Computed values

* Cd3 Mg1 O6 Zn2 (No. 146), silver at the cadmium position (Ag_Cd), 1 in 12: GGA-PBEsol total spin moment ms of the cell 1 μ_B, largest single-site spin moment (m_max) 0.269 μ_B
* half-Heusler MgCuSb, (110) surface plane, 4.4 Å film: GGA-PBEsol surface energy γ 0.83 J m-2
* Sc4CoNi3 (P4/mmm), (110) surface, 11.0 Å film: WC (remark: doubtful: it includes the strain energy of another functional's geometry) surface energy γ 1.69 J m-2
* Ag1 Ba1 Ga1 Mg2 (No. 107), (100) surface plane, 7.0 Å film: r²SCAN WF 3.03 eV
* In4 N1 P3 (No. 38), germanium at the indium position (Ge_In) (next to 4 P), 1 in 16: HSE (remark: doubtful: it includes the strain energy of another functional's geometry) substitution energy -0.20 eV
* Al1 O3 Y1 (No. 12): GGA-PBEsol harmonic mean of the directional hole effective masses 2.618 m_e
* In1 Mg1 Ni1 (No. 62): HSE12s+SOC calculated E_gap 0.00 eV
* CaMgLa2 (P4mm), neutral La-on-Ca antisite, 32-atom cell, from the pure elements: GGA-PBEsol energy of formation -0.03 eV
* Al1 Co3 Fe2 (No. 10): GGA-PBEsol D(E) averaged from about 0.4 eV below to about 0.4 eV above EF 0.686 states/eV per atom, degree of spin polarisation around EF -40.34 %, largest single-site spin moment (m_max) 2.704 μ_B
* BaCaRh4In2 (P2/m): SevenNet-l3i5 (machine-learned potential) volume per atom 24.1 Å³/atom
* Mo3 Nb2 Ta1 (No. 123), (101) surface plane, 6.1 Å film: GGA-PBEsol D(E) averaged from about 0.2 eV below to about 0.2 eV above EF 0.938 states/eV per atom
* Cl2 P1 Rh1, two-dimensional (2D) nanosheet: AM05 (remark: doubtful) CBM depth below vacuum 4.87 eV
* LaPdZnGa2 (I-4m2), (100) surface, 6.5 Å film: GGA-PBEsol D(E) averaged from about 0.2 eV below to about 0.2 eV above EF 0.677 states/eV per atom
* Pt7Ag (Fm-3m), neutral Pt vacancy (next to 2 Ag and 10 Pt), 32-atom cell: revTPSS D(E) averaged from about 0.4 eV below to about 0.4 eV above EF 1.204 states/eV per atom
* Fe1 I1 O6 Sr1 (No. 149), (11-20) surface plane, 7.8 Å film: r2SCAN+rVV10 (remark: not the ground state) ionization energy 6.38 eV
* As2 Co1 Rh1 (No. 11), (010) surface plane, 7.0 Å film: r2SCAN+rVV10 (remark: doubtful: it includes the strain energy of another functional's geometry) surface energy γ 1.51 J m-2
* ordered GeS0.4Se0.4Te0.2 (No. 160), (11-20) surface plane, 7.8 Å film: GGA-PBEsol calculated E_gap 0.72 eV
* Al2 Ge1 O5 (No. 63), (001) surface plane, 4.7 Å film: HSE average nearest-neighbour interatomic distance 1.758 Å, vertical distance between the film's topmost and bottommost nuclei 3.146 Å, shortest interatomic distance d_min 1.692 Å
* I2 S2 Zr1 (No. 2): HSE06+D3(BJ) calculated maximum bandgap in the neighbourhood of the Fermi energy 2.073 eV, calculated electronic gap between occupied and empty levels 2.073 eV
* F14 Sr4 Zn3 (No. 189): r²SCAN calculated E_gap 5.60 eV
* Cu1 Ni1 Pd1 Sn1 (No. 119): HSE D(E) averaged from about 0.4 eV below to about 0.4 eV above EF 0.326 states/eV per atom
* ordered Hf0.5Ti0.5F3 (No. 225), chlorine at the fluorine position (Cl_F), 1 in 24: GGA-PBEsol D(E) averaged from about 0.4 eV below to about 0.4 eV above EF 0.449 states/eV per atom, degree of spin polarisation around EF 98.44 %, total spin moment ms of the cell 8 μ_B, largest single-site spin moment (m_max) 1.329 μ_B
* K1 P3 Zn4 (No. 166), selenium at the phosphorus position (Se_P) (6-fold site), 1 in 12: r2SCAN+D3(BJ)-ATM substitution energy -0.01 eV
* O9 Zn1 Zr8 (No. 1), close pair: GGA-PBEsol D(E) averaged from about 0.4 eV below to about 0.4 eV above EF 0.270 states/eV per atom, E(pair) − E(isolated defects) -0.257 eV